Calculations on orthorhombic ordered In0.75Al0.25P0.5As0.5 in Cmm2, orthorhombic with r2SCAN yield a computed Eg of 1.12 eV.

Calculations on tetragonal Mg3SnSe4(100) surface in I-42m, tetragonal (15.4 Å thick) with r2SCAN yield an ionisation energy of 5.52 eV.

With r2SCAN, we obtain for Mn substituting for Cu in TiCu2Al in P63/mmc (1 in 16) (remark: doubtful: the average over energy may be far from the value at the Fermi level itself, and can even change the other way) a density of states within about 0.4 eV of the Fermi energy of 0.471 states/eV per atom.

With PBEsol, we obtain for rhombohedral Ca2Mg4Zn(0001) surface in R-3m, rhombohedral (22.2 Å thick) a density of states within about 0.2 eV of the Fermi energy of 0.603 states/eV per atom.

With HSE06, we obtain for tetragonal SrPd2Au4(100) surface in I4/mmm, tetragonal (3.5 Å thick) a WF of 5.28 eV.

Calculations on Ag5Cu2 in C2/m with LDA (remark: doubtful: it includes the strain energy of another functional's geometry) yield an E_form of 0.09 eV per atom.

With MACE-MPA-0 (machine-learned potential), we obtain for monoclinic Hf4O2N3 in Cm, monoclinic a V/N of 12.6 Å^3/atom.

Calculations on a neutral S vacancy (site 4 of 5) in Pb4Cd3S5Te2 in P1 (28-atom cell) with PBEsol yield an average outward breathing displacement of the defect's nearest neighbours of -0.165 Å and a max. displacement of host atoms of 1.229 Å.

Calculations on tetragonal La5Ag4Cu in P4/mmm, tetragonal with PBEsol yield a V/N of 25.7 Å^3/atom.

Calculations on S substituting for O (site 2 of 3) in thortveitite-type Sc2Ge2O7 in C2/m (1 in 21) with r2SCAN yield a computed largest energy gap near the Fermi level of 4.214 eV and a computed energy gap between occupied and unoccupied states of 4.214 eV.

With TM, we obtain for orthorhombic BaCaCdAs2(100) surface in Cmc21, orthorhombic (8.8 Å thick) (remark: doubtful: it includes the strain energy of another functional's geometry) a surface energy of 0.91 J m-2.

Calculations on rhombohedral hafnium(IV) nitride(11-20) surface in R-3m, rhombohedral (8.5 Å thick) with optB88-vdW yield an electron affinity (EA) of 2.51 eV.

With r2SCAN, we obtain for tetragonal CoPtCu(100) surface in I4mm, tetragonal (5.3 Å thick) a total magnetic moment per atom of 0.81 μ_B/atom.

Calculations on the (0001) surface of TiZn3 in P63/mmc (6.4 Å film) with HSE06 yield a computed Eg of 0.00 eV.

With PBEsol, we obtain for a slab cut parallel to the (110) plane of Pd4AuCu (~12 Å thick, outermost Au replaced by Cd) a nearest-neighbor distance averaged over all atoms of 2.653 Å, a vertical distance between the top and bottom atoms of 10.16 Å and a first-neighbor distance from a substitutional site to the film's host atoms of 2.840 Å.

With HSE06, we obtain for rhombohedral Pt3Ag2(0001) surface in R-3m, rhombohedral (11.7 Å thick) (remark: doubtful) a WF of 5.95 eV.

With r2SCAN, we obtain for orthorhombic TiCo(001) surface in Cmcm, orthorhombic (4.0 Å thick) a nearest-neighbor distance averaged over all atoms of 2.333 Å, a slab thickness d between the centres of the outermost atoms of 2.324 Å and a shortest interatomic distance of 2.286 Å.

Calculations on monoclinic TiSb3P in Pm, monoclinic with r2SCAN yield a density of states within about 0.4 eV of the Fermi energy of 0.587 states/eV per atom and a maximum zone-centre vibrational frequency of the computational cell of 328.3 cm-1.

With HSE06, we obtain for rhombohedral Pd3AuP8 in R-3, rhombohedral a density of states within about 0.4 eV of the Fermi energy of 0.306 states/eV per atom.

With PET-OMAD-S (machine-learned potential), we obtain for orthorhombic Hf3CuC(110) surface in Cmcm, orthorhombic (6.3 Å thick) a surface energy of 2.23 J m-2.

Calculations on orthorhombic La2Ni3(110) surface in Cmce, orthorhombic (6.6 Å thick) with PBEsol yield a WF of 3.06 eV.

Calculations on an arsenic substitutional on phosphorus (AsP) in orthorhombic SrGaP in Pnma, orthorhombic (1 of 8 replaced) with r2SCAN yield a lattice parameter a of 7.303 Å, a lattice constant b of 4.617 Å, a c-axis lattice parameter of 8.740 Å, a mean distance between the dopant and its 2 nearest neighbours of 2.584 Å and a ΔV/V (per-atom volumes) of 0.893 %.

Calculations on a neutral phosphorus vacancy (VP) (site 2 of 3) in monoclinic ordered In0.4Ga0.6P in C2, monoclinic (pure-element reservoirs, 30-atom supercell) with PBEsol yield an energy of formation of 3.09 eV.

Calculations on a slab cut parallel to the (010) plane of Au6Ag5Sn (thickness ≈ 9 Å, indexed as {11-20} in the underlying hexagonal cell) with rMS-RPBEl yield a WF of 4.27 eV.